## monoclinic In2V2O7 (C2/m), (110) face, 10.3 Å slab
HSE06 results
computed smallest direct gap: 1.518 eV
largest spin moment on one atom: 0.000 μB